Simulation summary

1. CuAu-ordered GaInP₂ in P4̄m2, No. 115: PET-OMat-S (machine-learned potential) bulk modulus 67 GPa